DFT results

Formula  Space group  Case  Method  Remark  Formation energy [eV]
ZrCu2Sn  P63/mmc  neutral tin vacancy defect, 32-atom cell, μ_i = μ_i(pure element)  DFT (PBEsol)  -  2.31
PtNi2Ga  I-4m2  neutral antisite platinum on the nickel sublattice (site 2 of 2), 32-atom cell, μ_i = μ_i(pure element)  PET-OMat-S (machine-learned potential)  -  0.25
Ga2AlP3  P-4m2  neutral Al-on-Ga antisite (site 2 of 3), 48-atom cell, from the pure elements  SCAN+rVV10  doubtful: it includes the strain energy of another functional's geometry  -0.59
CuCrGeS4  C2/m  neutral antisite germanium on the sulfur sublattice (next to 1 Cr, 1 Cu and 2 Ge), 28-atom cell, μ_i = μ_i(pure element)  HSE06 hybrid DFT  doubtful: it includes the strain energy of another functional's geometry  2.90
ScHfPt4Si2  Amm2  neutral hafnium vacancy defect, 32-atom cell, μ_i = μ_i(pure element)  r2SCAN+SOC  doubtful: it includes the strain energy of another functional's geometry  3.41
GaAl6P2As5  R3m  neutral arsenic vacancy defect (site 3 of 5), 42-atom cell, μ_i = μ_i(pure element)  DFT-LDA  doubtful: it includes the strain energy of another functional's geometry  4.04
Cs2TeI4  I4/mmm  neutral iodine vacancy defect, 28-atom cell, μ_i = μ_i(pure element)  r2SCAN meta-GGA  -  1.71
Sc2ZrGa9  P4/mmm  neutral Zr-on-Sc antisite, 24-atom cell, from the pure elements  HSE06 hybrid DFT  doubtful: it includes the strain energy of another functional's geometry  0.04
Cd5S2Te3  Imm2  neutral Te vacancy (site 1 of 2), 30-atom cell, from the pure elements  HSE06 hybrid DFT  doubtful: it includes the strain energy of another functional's geometry  2.75
Ti2NbRu6Al3  C2/m  neutral ruthenium vacancy defect (next to 4 Al, 1 Nb and 3 Ti), 24-atom cell, μ_i = μ_i(pure element)  HSE06 hybrid DFT  doubtful: it includes the strain energy of another functional's geometry  2.97
Ti5Co  P63/mmc  neutral cobalt vacancy defect, supercell size: 36 atoms, chemical potential limit: Ti-rich  DFT-LDA  doubtful: it includes the strain energy of another functional's geometry  1.44
Sr2Pd4P3Sb  P-4m2  neutral H interstitial, 30-atom cell, from the pure elements  r2SCAN+SOC  doubtful: it includes the strain energy of another functional's geometry  0.30
TiTe  P4/nmm  neutral nitrogen in an interstitial position, supercell size: 32 atoms, chemical potential limit: Te-rich  PET-OMAD-S (machine-learned potential)  doubtful: it includes the strain energy of another functional's geometry  -1.26
K3LiIrO4  C2/c  neutral K vacancy (9-fold site), 36-atom cell, from the pure elements  PET-OMat-S+D3(BJ) (machine-learned potential)  -  2.30
CsAg3Se2  C2/m  neutral silver vacancy defect (next to 7 Ag and 3 Se), 36-atom cell, μ_i = μ_i(pure element)  DFT-LDA  doubtful: it includes the strain energy of another functional's geometry  0.74
Zn3Ga2Ge3N8  P-4  neutral gallium vacancy defect (site 2 of 2), 32-atom cell, μ_i = μ_i(pure element)  TM  doubtful: it includes the strain energy of another functional's geometry  6.47
WTiMo2S8  Imm2  neutral antisite titanium on the molybdenum sublattice, 24-atom cell, μ_i = μ_i(pure element)  DFT-LDA  doubtful: it includes the strain energy of another functional's geometry  -0.25
La6TaO12  R-3  neutral oxygen vacancy defect (next to 1 Ta), 38-atom cell, μ_i = μ_i(pure element)  HSE06 hybrid DFT  doubtful: it includes the strain energy of another functional's geometry  -1.93
GaAl5N6  Amm2  neutral gallium vacancy defect, 48-atom cell, μ_i = μ_i(pure element)  PET-OMat-S (machine-learned potential)  -  4.98
Ca2AgZn5  P21/m  neutral Zn vacancy (8-fold site), 32-atom cell, from the pure elements  r2SCAN meta-GGA  -  1.09
Cr2GaSe4  Fd-3m  neutral antisite selenium on the gallium sublattice, 28-atom cell, μ_i = μ_i(pure element)  DFT (PBEsol)  -  1.49
NiAu2Sb6  P-31m  neutral xenon in an interstitial position, 27-atom cell, μ_i = μ_i(pure element)  MS-B86bl  doubtful: it includes the strain energy of another functional's geometry  3.87
SrPdZnGa2  I-4m2  neutral Sr vacancy, 25-atom cell, from the pure elements  HSE06 hybrid DFT  doubtful: it includes the strain energy of another functional's geometry  3.14
Cd2InSbO6  R3  neutral interstitial oxygen, 30-atom cell, μ_i = μ_i(pure element)  HSE06 hybrid DFT  doubtful: it includes the strain energy of another functional's geometry  1.91
RuIrO4  Cmmm  neutral oxygen vacancy defect (next to 2 Ir and 1 Ru), 24-atom cell, μ_i = μ_i(pure element)  optB88-vdW  doubtful: it includes the strain energy of another functional's geometry  3.82
Sn2GeS2Se4  P3m1  neutral hydrogen in an interstitial position, 36-atom cell, μ_i = μ_i(pure element)  DFT-LDA  -  -0.38
Hf5Co2Au  I4/mcm  neutral Hf interstitial, 32-atom cell, from the pure elements  DFT-LDA  doubtful: it includes the strain energy of another functional's geometry  1.02
Ga4AlAsSb4  Cm  neutral gallium vacancy defect (site 4 of 4), 30-atom cell, μ_i = μ_i(pure element)  r2SCAN meta-GGA  -  2.63
RaB2SnO6  R-3  neutral interstitial boron, 40-atom cell, μ_i = μ_i(pure element)  HSE06 hybrid DFT  doubtful: it includes the strain energy of another functional's geometry  7.30
CaCu2Bi2O4Se2  I4/mmm  neutral Bi vacancy, 33-atom cell, from the pure elements  r2SCAN meta-GGA  doubtful: it includes the strain energy of another functional's geometry  7.91
NbW2SnS8  P3m1  neutral sulfur vacancy defect (site 4 of 8), 36-atom cell, μ_i = μ_i(pure element)  MACE-MPA-0 (machine-learned potential)  doubtful: it includes the strain energy of another functional's geometry  2.24
Li2ZnGeO4  Pmn21  neutral Ge vacancy, 32-atom cell, from the pure elements  DFT (PBEsol)  -  11.95